Within DFT (PBEsol), the band of the O-H stretch of OH bonded to two Al (the higher in wavenumber of 2 such; 3 modes per cell) at the reacting site before the step O-H* + SiMe2(NMe2)2 → O-SiMe2(NMe2)* + HNMe2 on OH-terminated α-Al<sub>2</sub>O<sub>3</sub>(0001) with 15.3 bridging OH nm⁻² (in-plane cell area of 1.4 nm²) (remark: such values missed their lab check in r2SCAN+rVV10) is found to have a harmonic wavenumber (intensity-weighted mean) of 3757 cm-1.